Calculated properties

Crystal, Symmetry, System, Theory, Remark, E_form (EF at midgap) [eV]
tantalum(V) nitride, Cmcm, "vacant N site, 8f site at (0, 0.05, 0.12), in equilibrium with the host's decomposition products", r²SCAN with HSE06 band edges, further charges may be stable, 0.00